{"formula": "wurtzite Al0.75Sc0.25N with Ga on 16.7% of the cation sites", "case": "(0001) film at -1% biaxial strain, one quasi-random Al28Sc12Ga8N48 cell, single domain", "xc": "GGA-PBEsol", "remark": "not checked against measurements", "piezoelectric constant e33 [C/m²]": 1.78, "piezoelectric constant e31 [C/m²]": -0.72, "piezoelectric constant e15 [C/m²]": -0.36, "piezoelectric constant e31,f of a clamped film [C/m²]": -1.57}